Calculated properties

r2SCAN+rVV10 run on BaAg2Te2 (Pnma), (210) surface, ending in Te over Te and Ba, from the bulk band edges finished: ionization energy = 4.60 eV
HSE run on monoclinic ZrO2 (P2_1/c), F–Ca complex (F_O–Ca_Zr) (remark: the host may rearrange around Ca_Zr–F_O(+1); the host may rearrange around Ca_Zr(0)) finished: complex binding energy (Fermi level at the host's own trapped hole's level, energy released on pairing) = 0.59 eV
r²SCAN run on IrMnTiGe (100) surface (F-43m), outermost layer a half-occupied layer of MnIr, subsurface TiGe finished: outward displacement of the outermost Mn atoms relative to the slab centre = -0.27 angstrom, outward displacement of the outermost Ir atoms relative to the slab centre = -0.26 angstrom
r2SCAN with HSE06 band edges run on ordered ZnSe0.8S0.2 (R3m), S-on-Zn antisite (S_Zn), 3a site at x = 0, y = 0, z = 0.6, growth conditions giving the lowest defect formation energy finished: E_form at the VBM (q = +2) = 1.94 eV, E_form at the VBM (q = +1) = 1.98 eV, E_form at the VBM (q = 0) = 2.40 eV, E_form at the VBM (q = -1) = 4.11 eV, E_form at the VBM (q = -2) = 5.82 eV
r²SCAN run on B2 GaRu (100) surface, outermost layer a half-occupied layer of Ga, subsurface Ru finished: work function = 4.60 eV
r²SCAN run on CuZrSc2 (110) surface (P4/mmm), outermost layer CuZrSc2, subsurface CuZrSc2 finished: directionally averaged tensile surface stress = 1.2 N/m
r2SCAN+rVV10 run on Hg2MgS3 (010) surface (Cmc2_1), outermost layer S, subsurface MgHg2S2 finished: outward displacement of the outermost S atoms relative to the slab centre = 0.15 angstrom
HSE run on ZnBaPF (102) surface (P4/nmm), outermost layer ZnF, subsurface Ba, from the bulk band edges finished: ionization energy = 3.79 eV
HSE run on IrPdSr3O6 (110) surface (C2/c), outermost layer O, subsurface Sr, from the bulk band edges finished: ionization energy = 4.08 eV
r²SCAN run on B1 LuSe (111) surface, outermost layer a half-occupied layer of Se, subsurface Lu finished: work function = 4.36 eV
r²SCAN run on Ni2Co3Fe2 (C2/m) finished: μ_Fe = 2.99 μB, μ_Ni = 0.77 μB
r2SCAN+rVV10 run on Bi4Sb3Te (001) surface (Pm), outermost layer SbTe, subsurface Bi and, on the other side, outermost layer Bi, subsurface Bi and 2 Sb finished: mean specific surface energy = 0.46 J/m2, half the trace of the mean surface stress tensor (tensile positive) = 0.8 N/m
r2SCAN+rVV10 run on VInTe2O8 (P2_1/c) finished: energy above hull (E_hull) = 0.0 meV per atom, energy of cohesion = 4.68 eV per atom, mass density = 5.48 g/cm3, heat of formation with spin-orbit effects included = -1.726 eV per atom [experimental value: density = 5.391 g/cm³ (X-ray density)]
r²SCAN run on Rh2MnSc (111) surface (P4/mmm), outermost layer Rh2MnSc, subsurface Rh2MnSc finished: outward displacement of the outermost Sc atoms relative to the slab centre = 0.07 angstrom, outward displacement of the outermost Mn atoms relative to the slab centre = -0.05 angstrom, outward displacement of the outermost Rh atoms relative to the slab centre = -0.12 angstrom
r2SCAN+rVV10 run on Bi4PtNi (P2/m) finished: bulk interlayer spacing = 5.45 angstrom, closest interlayer contact distance = 3.53 angstrom
r2SCAN+rVV10 run on 2H-NbSe2 (P6_3/mmc), dilute Ir impurity (remark: it replaces Nb; with a chemical potential of -2.67 eV for the replaced atom) finished: impurity solution energy relative to its pure element = -1.00 eV
r²SCAN run on BaZn2Si2O7 (Cmcm), (111) surface, ending in Ba over 2 O finished: occupied surface-state energy referenced to the valence band top = 0.13 eV, directionally averaged tensile surface stress = -0.2 N/m
r2SCAN+rVV10 run on NbMnS5 (P2_1/m) finished: calculated single-layer band gap = 0.00 eV
r²SCAN run on Y3Ag2Al7 (R-3m), (10-11) surface, ending in half a plane of Y over Al finished: directionally averaged tensile surface stress = 1.3 N/m
r2SCAN with HSE06 band edges run on LiSbF6 (R-3), substitutional Mo impurity at the Sb site (Mo_Sb) finished: full width at half maximum of the emission band at 300 K for hole capture at charge 0 = 0.79 eV
r2SCAN with HSE06 band edges run on Be2ZnS3 (Fdd2), substitutional F impurity at the S site (F_S), 16b site (0.02, 0.42, 0.62), under growth conditions most favorable to the defect finished: E_form at the VBM (q = +1) = -0.33 eV, E_form at the VBM (q = 0) = 2.52 eV, E_form at the VBM (q = -1) = 5.05 eV
r2SCAN with HSE06 band edges run on Al4CdAs4Se (R3m), substitutional Co impurity at the Al site (Co_Al), 3a site at x = 0, y = 0, z = 0.4, growth conditions giving the lowest defect formation energy finished: E_form at the VBM (q = +2) = 1.55 eV, E_form at the VBM (q = +1) = 1.36 eV, E_form at the VBM (q = 0) = 1.68 eV, E_form at the VBM (q = -1) = 2.46 eV, E_form at the VBM (q = -2) = 4.97 eV
r2SCAN+rVV10 run on ordered La3GeTe1.5Se0.5 (001) surface (C2/m), outermost layer La, subsurface Te, La and Ge and, on the other side, outermost layer Se, subsurface La finished: mean specific surface energy = 1.05 J/m2, half the trace of the mean surface stress tensor (tensile positive) = 0.2 N/m
r2SCAN with HSE06 band edges run on ZnBa2N2 (I4/mmm), H at an interstitial site (H_i) finished: E(+/0) - E_VBM = 1.26 eV, E_CBM - E(+/0) = 0.01 eV
r2SCAN+U+rVV10 run on BiI3-type FeCl3 (0001) surface, outermost layer 3 Cl, subsurface 2 Fe, from the bulk band edges finished: ionization energy = 8.04 eV
r²SCAN run on Al2GaIr2NiTi3 (011) surface (Amm2), outermost layer a half-occupied layer of Ga, subsurface TiNiAl finished: work function = 4.49 eV
HSE run on palmierite-type Sr3P2O8 (0001) surface, outermost layer Sr, subsurface 3 O, from the bulk band edges finished: EA = -2.06 eV
r2SCAN with HSE06 band edges run on Rh2O3(II)-type Ga2O3, Ga vacancy (V_Ga), at the allowed chemical potentials that minimize its formation energy (remark: further charges may be stable) finished: E_form at the VBM (q = +1) = 3.54 eV, E_form at the VBM (q = 0) = 5.53 eV, E_form at the VBM (q = -1) = 7.30 eV, E_form at the VBM (q = -2) = 9.14 eV, E_form at the VBM (q = -3) = 11.52 eV
DD-RSH-CAM run on InScAg2O4 (P-3m1), O vacancy (V_O), crystallographic site 2d, x/a = 1/3, y/b = 2/3, z/c = 0.08 (remark: further charges may be stable) finished: E(2+/+) - E_VBM = 1.32 eV, E_CBM - E(2+/+) = 1.59 eV, E(+/0) - E_VBM = 2.12 eV, E_CBM - E(+/0) = 0.80 eV
r2SCAN+U+rVV10 run on CrBr2 (100) surface (C2/m), outermost layer Br, subsurface Cr finished: μ_loc (topmost Cr atoms) = 3.54 μB
r2SCAN with HSE06 band edges run on Na2Ta4O11 (R-3c), interstitial O (remark: further charges may be stable) finished: E(3+/2+) - E_VBM = 0.63 eV, E_CBM - E(3+/2+) = 4.38 eV, E(2+/+) - E_VBM = 0.94 eV, E_CBM - E(2+/+) = 4.08 eV, E(+/0) - E_VBM = 1.41 eV, E_CBM - E(+/0) = 3.60 eV
DD-RSH-CAM run on Ca4TiN4 (P-1), Ti on Ca's site, site 2i at 0.26 0.77 0.52 (remark: further charges may be stable) finished: E(2+/+) - E_VBM = 2.37 eV, E_CBM - E(2+/+) = 0.47 eV